Calculated properties

With RPBE on rescaled rev-vdW-DF2 geometries, we obtain for substitutional Ge at the Co site 3.0 Å below the Co/Si-terminated CoSi(100) surface (remark: the same calculation in rev-vdW-DF2 missed its lab check on pure metals; metastable, as a structure with a displaced host atom lies over 1 eV lower) a segregation energy (from the like site 4.3 Å deep, negative if this site is favored) of -0.60 eV.
With BEEF-vdW on rescaled rev-vdW-DF2 geometries, we obtain for substitutional N at a top-layer Si site of the Si-terminated C54-TiSi2(111) surface (indexed with a < b < c, N off-site after relaxation) (remark: the same calculation in rev-vdW-DF2 missed its lab check on pure metals; the clean surface is partly reconstructed; reference state: metastable, as a structure with a displaced host atom lies lower) a segregation energy (from the like site 4.4 Å deep, negative if this site is favored) of -2.16 eV.
With r2SCAN meta-GGA, we obtain for Mn substituting for Al at an intrinsic stacking fault (ISF) on (111) in cubic Al1 As1 [#216] (defect charge of -1) (remark: not checked against measurements) a segregation energy (on the site nearest the fault plane, negative if bound, from the side of the polar fault on which the guest's energy is lower) of 0.010 eV and a segregation energy (on the lowest site near the fault, negative if bound, from the side of the polar fault on which the guest's energy is lower) of -0.012 eV.
With r2SCAN meta-GGA, we obtain for zirconium on an indium site at an I2-type (0001) stacking fault in hexagonal In1 N1 [#186] (defect charge of +1) (remark: not checked against measurements) a segregation energy (on the site nearest the fault plane, negative if bound, from the side of the polar fault on which the guest's energy is lower) of 0.173 eV and a segregation energy (on the lowest site near the fault, negative if bound, from the side of the polar fault on which the guest's energy is lower) of 0.003 eV.
Calculations on Au on Ag's site at the top of the slip by 1/6[11-2] on (111) in Ag [Fm-3m] with PBEsol on r²SCAN geometries (remark: not checked against measurements) yield a segregation energy (on the site nearest the fault plane, negative if bound) of 0.001 eV.
With HSE06 on r²SCAN geometries (VASP), we obtain for Ge on Ga's site at the antiphase boundary on (110) in GaSb [F-43m] (charge +1) (remark: not checked against measurements) a segregation energy (on the site nearest the fault plane, negative if bound) of -0.271 eV.
Calculations on a vacancy on the N site at the prismatic (11-20) SF in hexagonal Ga1 N1 [#186] (shift vector 1/2[1-101], supercell charge +1) with PBEsol on r²SCAN geometries (remark: not checked against measurements) yield a segregation energy (on the site nearest the fault plane, negative if bound) of -0.443 eV.
With PBEsol on r²SCAN geometries, we obtain for Rh_Mo at the (112) CTB in cubic Mo [#229] (remark: not checked against measurements) a segregation energy (on the site nearest the fault plane, negative if bound) of -0.495 eV and a segregation energy (on the lowest site near the fault, negative if bound) of -0.556 eV.
Calculations on an interstitial sodium atom at an extrinsic-type stacking fault lying in the (111) plane of cubic As1 Ga1 [#216] (defect charge of +1) with r²SCAN (VASP) (remark: not checked against measurements; uncertain by about 0.005 eV from the potential step across the fault) yield a segregation energy (on the lowest site in or beside the fault, negative if bound, from the side of the polar fault on which the guest's energy is lower) of -0.435 eV.
Calculations on Ga replacing one Si atom at a depth of 3.1 Å in Ni-terminated δ-Ni2Si(100) (lattice constants ordered b < a < c) with BEEF-vdW on rescaled rev-vdW-DF2 geometries (remark: the same calculation in rev-vdW-DF2 missed its lab check on pure metals) yield a segregation energy (from the like site 3.5 Å deep, negative if this site is favored) of 0.05 eV.
Calculations on Mn_Ru at the (111) CTB in cubic Ru [#225] with RPBE on r²SCAN geometries (remark: not checked against measurements) yield a segregation energy (on the site nearest the fault plane, negative if bound) of 0.030 eV and a segregation energy (on the lowest site near the fault, negative if bound) of -0.048 eV.
Calculations on Tl substituting for Ge at an extrinsic stacking fault (ESF) on (111) in cubic Ge [#227] (defect charge of -1) with r²SCAN (VASP) (remark: not checked against measurements) yield a segregation energy (on the site nearest the fault plane, negative if bound) of 0.014 eV and a segregation energy (on the lowest site near the fault, negative if bound) of -0.034 eV.
With HSE06 on r²SCAN geometries (VASP), we obtain for interstitial sodium at a double Shockley-type stacking fault on (0001), (6,2) in Zhdanov notation, in hexagonal C1 Si1 [#186] (4H polytype, Zhdanov notation read towards the Si face, charge state +1) (remark: not checked against measurements; uncertain by about 0.01 eV from the potential step across the fault) a segregation energy (on the lowest site in or beside the fault, negative if bound, from the side of the polar fault on which the guest's energy is lower) of 1.398 eV.
With PBEsol on r²SCAN geometries, we obtain for a vacancy on the Al sublattice at a superlattice intrinsic stacking fault on the (111) plane in cubic Al3 Sc1 [#221] (R = 1/3[-1-12]) (remark: not checked against measurements; the reference site may not be converged) a segregation energy (on the site nearest the fault plane, negative if bound) of -0.224 eV.
With r²SCAN (VASP), we obtain for As on In's site at the intrinsic stacking fault on (111) in InP [F-43m] (charge 0) (remark: not checked against measurements) a segregation energy (on the site nearest the fault plane, negative if bound) of -0.070 eV and a change in the fault energy per 1% of sites (of the In sites, estimated for a dilute random solution) of -1.4 mJ/m².
Calculations on La substituting for Pt at an intrinsic stacking fault (ISF) on (111) in cubic Pt [#225] with r2SCAN meta-GGA (remark: not checked against measurements) yield a segregation energy (on the site nearest the fault plane, negative if bound) of -0.519 eV.
Calculations on thallium on an indium site at an antiphase domain boundary lying on (110) in cubic As1 In1 [#216] (after a lateral shift from the ideal structure, charge state 0) with HSE06 on r²SCAN geometries (remark: not checked against measurements) yield a segregation energy (on the site nearest the fault plane, negative if bound) of -0.243 eV.
Calculations on N in place of one Ti atom 0.2 Å below the TiN(100) surface (N moves off-site on relaxation) with r²SCAN+rVV10 on rescaled rev-vdW-DF2 geometries (remark: the same calculation in rev-vdW-DF2 missed its lab check on pure metals; metastable, as the impurity lies over 1 eV lower away from the site; reference state: run without spin, though it may be magnetic) yield a segregation energy (from the like site 4.2 Å deep, negative if this site is favored) of -0.79 eV.
Calculations on Pt on Mo's site at the stacking fault on (110) in MoSi2 [I4/mmm] (with a shift of 1/4[1-11]) with PBEsol on r²SCAN geometries (remark: not checked against measurements) yield a segregation energy (on the site nearest the fault plane, negative if bound) of 0.434 eV and a segregation energy (on the lowest site near the fault, negative if bound) of -0.072 eV.
Calculations on Ir_W at the (112) CTB in cubic W [#229] with r2SCAN meta-GGA (remark: not checked against measurements) yield a segregation energy (on the site nearest the fault plane, negative if bound) of -0.691 eV and a segregation energy (on the lowest site near the fault, negative if bound) of -0.804 eV.
With PBEsol on r²SCAN geometries, we obtain for Te substituting for Nb at the unstable stacking fault for 1/2[1-11] slip on (110) in cubic Nb [#229] (remark: not checked against measurements) a segregation energy (on the site nearest the fault plane, negative if bound) of -0.198 eV.
Calculations on Re_Au at the (111) CTB in cubic Au [#225] with PBEsol on r²SCAN geometries (remark: not checked against measurements; this method finds another magnetic state) yield a segregation energy (on the site nearest the fault plane, negative if bound) of 0.095 eV and a segregation energy (on the lowest site near the fault, negative if bound) of 0.068 eV.
With RPBE on r²SCAN geometries, we obtain for iron on a ruthenium site at an antiphase domain boundary lying on (110) in cubic Al1 Ru1 [#221] (displacement vector 1/2[1-11], after lateral displacement from the ideal structure) (remark: not checked against measurements) a segregation energy (on the site nearest the fault plane, negative if bound) of 0.119 eV and a segregation energy (on the lowest site near the fault, negative if bound) of -0.023 eV.
With rev-vdW-DF2, we obtain for the NiSi2(111) slab with one C atom substituted at the Ni site 0.7 Å below its Si-terminated surface (C moves off-site on relaxation) (remark: this method missed its lab check on pure metals; reference state: a whole plane shifted sideways, so it may depend on the slab's size) a segregation energy (from the like site 3.8 Å deep, negative if this site is favored) of -0.23 eV.